First-principles data

## rhombohedral GaMo3O6 (R-3, #148), no spin
r2SCAN results
mean atomic volume: 12 Å^3/atom

## orthorhombic Cr2IrSe5 (Pnma, #62)
r2SCAN+rVV10 results
remark: the magnetic order is undecided
magnetization M: 0.0 μ_B/atom

## tetragonal Ta2V4InSn (P4/mmm, #123), (113) surface
r2SCAN results
work function Φ: 4.3 eV

## monoclinic LiReO4 (C2/m, #12)
r2SCAN results
computed band gap E_g: 4.4 eV

## CrFe3As3 (C2/m)
r2SCAN+rVV10 results
remark: the magnetic order is undecided
magnetization M: 0.3 μ_B/atom

## Ca4P2Se (R-3m)
r2SCAN results
magnetization M: 0.0 μ_B/atom

## Mn2Fe3 (Cmme)
r2SCAN results
shear modulus G: 56 GPa
elastic modulus (E): 141 GPa

## orthorhombic HfTa2Sn3 (Fmmm, #69)
r2SCAN results
magnetization M: 0.0 μ_B/atom

## orthorhombic V2Pd2Pt (Immm, #71)
r2SCAN results
bulk modulus: 190 GPa

## Lu2MoO5 (I4/m)
r2SCAN results
computed minimum direct band gap: 0.81 eV

## AlMo3O6 (P-62m)
r2SCAN results
magnetization M: 0.0 μ_B/atom

## trigonal BaGeIrO6 (P312, #149)
r2SCAN, by a search for non-collinear orders results
total magnetic moment allowing for noncollinear order: 0.00 μB per formula unit

## Mg3NiPd12B2 (R3m)
PBEsol results
mean atomic volume: 14 Å^3/atom

## tetragonal PbVO3
r2SCAN results
ΔH_f: -2.1 eV per atom

## monoclinic RuV2O5 (C2/c, #15)
r2SCAN+U results
mean atomic volume: 10 Å^3/atom

## tetragonal Co3Ni4Cu (P4/mmm, #123)
r2SCAN results
shear modulus G: 88 GPa
elastic modulus (E): 233 GPa